Task: estimate the r2SCAN result for RuPt2 (Cmcm).
Answer: resistivity times mean free path along worst axis 9.03 ×10⁻¹⁶ Ω m²